tantalum iridium tetratelluride (Cm) by DFT-HSE06 => calculated layer band gap 0.41 eV
Sn(PF6)F (P1), O dopant on a F site, site 1a at 0.03 0.95 0.43 by DD-RSH-CAM => transition level above valence band (+1/0) 2.45 eV, transition level below conduction band (+1/0) 5.95 eV, transition level above valence band (0/-1) 2.76 eV, transition level below conduction band (0/-1) 5.64 eV
Dy2Al3Si2 (C2/m), (11-2) surface, ending in Si over Dy2Al3 by DFT-r2SCAN => tensile surface stress averaged over directions 0.8 N/m
Au2MnAl (Fm-3m), (111) surface plane, top layer Al, then Au by DFT-r2SCAN => work function 4.5 eV
C10H8Dy2N4O14S (C2/c), C vacancy, site 8f at 0.08 0.48 0.09 by r2SCAN+rVV10 with HSE06 band edges => unpaired electrons (charge +1) 1, unpaired electrons (charge 0) 0.00, unpaired electrons (charge -1) 1
Bi14O16(SeO4)5 (C2), O vacancy, site 4c at 0.23 0.22 0.31, in equilibrium with the phases into which the crystal would decompose by r2SCAN with HSE06 band edges (remark: further charges may be stable) => formation energy with Fermi level at valence band top (charge +2) -1.93 eV, formation energy with Fermi level at valence band top (charge +1) 0.58 eV, formation energy with Fermi level at valence band top (charge 0) 3.37 eV
NiAs-type vanadium monophosphide (P63/mmc), (10-11) surface plane, top layer a half-occupied layer of V, then P by DFT-r2SCAN => outer atoms move out from slab middle (V) -0.22 Å
perovskite TlCrO3, (100) surface plane, top layer 2 O, then TlO, from the bulk band edges by DFT-HSE06 => ionization energy 6.6 eV
Na3GeTe3 (P21/c), (010) surface plane, top layer Na, then Te, from the bulk band edges by r2SCAN+rVV10 => electron affinity 2.7 eV
4H-carborundum, C vacancy adjacent to an Al dopant on a Si site by DFT-HSE06 (remark: another spin is within 0.1 eV) => net spin moment (charge -1) 0 μB
Ca3Ge0.476Sn0.524O (Pm-3m), random solid solution by DFT-HSE06 => calculated band gap 0.4 eV
hexagonal boron nitride, S hopping between interstitial positions, 2- charge state by RPA+ on HSE06's orbitals (remark: this method missed its lab check) => migration barrier (within the (0 0 1) plane) 0.90 eV